{"compound": "Ir₃WO₈", "space_group": "Immm, orthorhombic", "method": "r2SCAN meta-GGA", "mean distance from W to its 6 nearest neighbours [Å]": 1.950}
{"compound": "Sr₄MoWO₈", "space_group": "Cmmm, orthorhombic", "method": "r2SCAN meta-GGA", "mean distance from W to its 6 nearest neighbours [Å]": 1.969}